First-principles data

Calculations on InAlAs2 (Pmn21) (on the lattice of GaAlAs2) with revTPSS yield a calculated minimum vertical band gap of 1.014 eV.
With DFT-LDA, we obtain for ordered inverse spinel dimagnesium titanate (-1.5% biaxial strain in the (001) plane) (remark: doubtful) an average electron effective mass of 3.39 m₀.